Simulation summary

[r²SCAN] orthorhombic-I zirconium(IV) oxide (remark: doubtful: it includes the strain energy of another functional's geometry): energy relative to the fluorite phase = -47.06 meV atom⁻¹
[r²SCAN] rutile hafnium(IV) oxide (remark: doubtful): energy relative to the fluorite phase = -46.72 meV atom⁻¹